First-principles data

compound & symmetry & theory & D_calc [g/cc] & decomposition energy (negative if stable) [meV/atom] \\
\hline
NaDyTi2O6 & Pmn21 & DFT-r2SCAN & 5.72 & 28 \\